DFT results

## vitreous Al₃O₃N, reaction Al-O + NH3 → Al-NH2 + H-O of one molecule with one Al-O bond, at one 1.86 Å bond picked as typical, with the attacked Al bonded to 5 O and 1 N, and the leaving O to 3 Al at angles of 129° and 140° to the bond, at the transition state
r²SCAN+rVV10 results
remark: a learned potential made the glass; other bonds change too
Bader charge on the attacked Al atom: 2.46 e
Bader charge on the leaving O atom: -1.60 e
QTAIM charge of the molecule's N atom: -1.58 e
Bader charge on the transferred H atom: 0.54 e

## vitreous LaAlO₃, reaction Al-O + H2 → Al-H + H-O of one molecule with one Al-O bond, at one 1.71 Å bond picked for a low product, with the attacked Al bonded to 4 O, and the leaving O to 1 Al and 2 La at angles of 128° and 130° to the bond, before the molecule comes
r²SCAN+rVV10 results
remark: a learned potential made the glass
Bader charge on the attacked Al atom: 2.46 e
Bader charge on the leaving O atom: -1.54 e